Calculated properties

| Crystal | Symmetry | System | Functional | Average electron speed at the Fermi level [10⁵ m/s] |
|---|---|---|---|---|
| ZnPbS₂ | P4mm, No. 99 | at 3 GPa | LDA | 5.085 |